FeS6Ti3 (P-31c, #163) was studied in r²SCAN, where its stiffness coefficient c11 equals 125 GPa, its stiffness coefficient c12 equals 41.7 GPa, its stiffness coefficient c13 equals 42.8 GPa, its stiffness coefficient c33 equals 146 GPa, its stiffness coefficient c44 equals 45.7 GPa and its stiffness coefficient c15 equals 11.4 GPa.
RuYZn4 (F-43m, #216) was studied in r²SCAN, where its stiffness coefficient c11 equals 204 GPa, its stiffness coefficient c12 equals 80.4 GPa and its stiffness coefficient c44 equals 65.4 GPa.